Computed values

La2W2N5H in Amm2 by r²SCAN => cell volume per atom 12.5 Å³ per atom
Ca2InBi6 in C2/m by r²SCAN+rVV10 => DOS at the Fermi level 0.43 per eV per atom
Sc3IrIn2Al3 in P-62m by r²SCAN => ħω_p (intraband, unscreened) 3.20 eV, ħω of the lowest plasmon 14.25 eV, solar absorptance at zero transmittance 48 %, visible transmittance T<sub>vis</sub> at a film thickness of 10 nm 26 %, hyperbolic spectral bandwidth Δ(ħω) 0.00 eV, mean interband ε″ (800–2500 nm) 27
Sr<sub>8</sub>PtAu<sub>2</sub>N in P2/m, #10 by r²SCAN => shortest Sr–N distance 2.61 Å, shortest Sr–Pt distance 3.00 Å, shortest Sr–Au distance 3.14 Å
Ta<sub>3</sub>AsP<sub>6</sub>O<sub>24</sub> in R3, #146 by r²SCAN => C11 105 GPa, C12 30.2 GPa, C13 38.6 GPa, C33 73.0 GPa, C44 47.8 GPa, C14 -10.9 GPa
Y2SiTe in R3m by r²SCAN+rVV10 => cell volume per atom 27.6 Å³ per atom
Sm2Fe2O3Se2 in I4/mmm by r²SCAN => electron DOS mass m<sub>de</sub> 9.7 m_0, CB effective density of states at room temperature 7.6e+20 cm⁻³, energy separation to the next conduction band of the same spin 0.40 eV, m<sub>h</sub> 5.1 m_0, valence-band density-of-states effective mass 6.1 m_0, N<sub>v</sub> at room temperature 3.8e+20 cm⁻³
Ca<sub>2</sub>AlSi in Amm2, #38 by r²SCAN => calcium 3d density of states at the Fermi energy per eV per calcium atom 0.26, aluminum 3p density of states at the Fermi energy per eV per aluminum atom 0.38, silicon 3p density of states at the Fermi energy per eV per silicon atom 0.20
Mg<sub>2</sub>CdZnS<sub>4</sub> in I-42m, #121 by r²SCAN shifted to the HSE06 gap => n(0) 2.12, clamped-ion dielectric permittivity ε(∞) 4.51, n(589 nm) 2.20, zero-frequency electronic birefringence Δn(0) 0.014, optical birefringence at 589 nm 0.018, Abbe number V<sub>d</sub> 19
TlPdPu2S4 in Cmcm by r²SCAN => EFG tensor eigenvalue V<sub>zz</sub> for Tl 6.31 ×10²¹ V/m², electric field gradient asymmetry η at the thallium nucleus 0.40
K<sub>4</sub>TlI<sub>5</sub> in I4/m, #87 by r²SCAN+rVV10 => electron band mass 0.48 m_0
Pt9Cu2Zn in P4/mmm by r²SCAN => DOS at the Fermi level 0.75 per eV per atom